Compound & Space group & System & Theory & Remark & Average outward breathing displacement of the defect's nearest neighbours [Å] \\
\hline
Sc5Ir3 & P6_3/mcm & neutral Ir-site vacancy (V_Ir), 32-atom cell & r2SCAN meta-GGA & doubtful: the result may have an error that comes from the set-up or the analysis & 0.067 \\